ScPtNiGa [P6_3mc], (10-10) slab, 7.2 Å slab / DFT-HSE06 / calculated band gap: 0.00 eV